* KCoSe2 (space group R3m): LDA (remark: without LO-TO splitting) highest Γ-point phonon frequency 274 cm-1
* Cd3SeTe2 (space group P-4m2): PBEsol (remark: without LO-TO splitting) highest Γ-point phonon frequency 177 cm-1